First-principles data

LiCo2Ge (Fm-3m) by r2SCAN => calculated band gap 0.0 eV